Computed values

Compound, Space group, Case, Functional, Remark, Effective mass of electrons [m_e]
In4AlP2Sb3, Imm2, -, DFT (r2SCAN), -, 0.04
BiSb3Te6, Pm, -, r2SCAN+D3(BJ), -, 0.12
RbClF, I4/mmm, -, MS-PBEl, -, 1.86
SbTeCl, P3m1, -, HSE06+D3(BJ), -, 0.18
rubidium chromium hydride (Rb3CrH6), Fm-3m, -, DFT (r2SCAN), -, 0.62
Ba2MgB2S6, C2/m, -, HISS+SOC, -, 0.73
Cd2Zn2S3Se, Cm, -, vdW-DF-cx, -, 0.13
lead cadmium zinc selenide (PbCd2ZnSe4), Cm, -, HSEsol, -, 0.20
rubidium scandium mercury bromide (RbScHgBr6), P312, -, r2SCAN+D3(BJ), -, 0.73
tin cadmium mercury sulfide (SnCdHg2S4), I-4, -, DFT (PBEsol), -, 0.36
AlGa3P2Sb2, Pm, -, DFT (r2SCAN), doubtful: the gap is so narrow that the bands may be inverted, 0.12
indium gallium selenide (InGa3Se4), P2/m, "isolated sheet, 1L nanosheet", HSE06+D3, -, 0.17
W2MoS4Te2, Cm, -, rev-vdW-DF2, -, 0.64
Mg4Ac4Ge4IBr3, Pm, -, rev-vdW-DF2, doubtful, 0.52
Cd2Zn3S2Se3, Imm2, -, BEEF-vdW, -, 0.11
yttrium lutetium chloride (YLuCl6), Fm-3m, -, DFT (r2SCAN), doubtful, 0.69